ordered Ga0.5Al0.5Ni in Fm-3m, #225; MS2; electronic density of states near the Fermi level (within about 0.2 eV): 0.425 states/eV per atom; Fermi velocity averaged over the Fermi surface: 7.141 10⁵ m/s
CsK2InBr4 in I4/mmm, #139, at 1 GPa; PET-MAD-S 1.6+D3(BJ) (machine-learned potential); V/N: 36.8 Å³ per atom